{"formula": "AgAlS2", "sg": "R-3m", "experiment": "AgAlS2 (chalcopyrite, I-42d): band gap = 3.13 eV", "xc": "DFT-HSE06", "calculated minimum direct band gap [eV]": 3.15}
{"formula": "Mg3NiO4", "sg": "Cmmm", "xc": "r2SCAN+U", "calculated minimum direct band gap [eV]": 4.15}
{"formula": "Zn₂CdMg₂S₅", "sg": "C2", "xc": "DFT-HSE06", "calculated minimum direct band gap [eV]": 3.48}
{"formula": "PN₂H (phospham)", "sg": "P2₁2₁2₁", "xc": "DFT-HSE06", "calculated minimum direct band gap [eV]": 6.27}
{"formula": "rhombohedral perovskite AlBiO₃", "experiment": "density = 8.201 g/cm³ (perovskite, from unit-cell volume)", "xc": "DFT-HSE06", "calculated minimum direct band gap [eV]": 4.22, "calculated band gap with SOC [eV]": 3.82, "mass density [g/cm^3]": 8.49, "energy above the convex hull of competing phases [meV per atom]": 70}
{"formula": "CaSiP₂", "sg": "I4̄2d", "xc": "DFT-HSE06", "calculated minimum direct band gap [eV]": 2.26}
{"formula": "Sr2ZnO2Se", "sg": "R3m", "xc": "DFT-HSE06", "calculated minimum direct band gap [eV]": 3.36, "calculated band gap with SOC [eV]": 3.22}
{"formula": "ReBa₂CsO₆", "sg": "P2₁/c", "xc": "DFT-HSE06", "calculated minimum direct band gap [eV]": 3.39}